Q: What does GGA-PBEsol give for substitutional Y on the Ca site (Y(Ca)) in Ca2Pd9Sb4 (space group P-3m1) (doped with 25% yttrium)?
A: The density of states within about 0.4 eV of the Fermi level is 0.489 states/eV per atom.